{"formula": "CsO3", "sg": "P2_1/c, no. 14", "xc": "r²SCAN", "ρ_calc [g/cm³]": 3.67, "energy above the lowest-energy combination of other phases [meV atom⁻¹]": 50, "cohesion energy [eV/atom]": 2.98}
{"formula": "KLi2Bi", "sg": "Fm-3m, no. 225", "xc": "r²SCAN", "V/N [Å³ per atom]": 25}